Compound, Space group, System, Method, Mean density of states in a window of roughly ±0.4 eV centred on E_F [states/eV per atom]
tetragonal Ti2Ir9Ni, #123, "neutral Ir vacancy (site 3 of 4), 48-atom simulation cell", DFT-PBEsol, 0.965